First-principles data

formula  symmetry  system  functional  remark  result
ordered Hf₀.₈Ti₀.₂C  -  (100) thin film, about 7 Å thick ({310} on the underlying cubic axes), with Si for the outermost C  r2SCAN meta-GGA  -  density of states N(E) averaged over approximately E_F ± 0.2 eV 0.337 states/eV per atom
InSnSb  #156  (11-20)-oriented surface, 8.6 Å film  DFT-LDA  doubtful  density of states N(E) averaged over approximately E_F ± 0.2 eV 0.338 states/eV per atom
HfCrCo  #38  -  vdW-DF-C09  -  density of states N(E) averaged over approximately E_F ± 0.4 eV 1.125 states/eV per atom
cesium octahydridotriborate  #63  neutral Cs monovacancy (V_Cs), 72-atom cell, from the pure elements  DFT-LDA  doubtful: it includes the strain energy of another functional's geometry  E_form 5.80 eV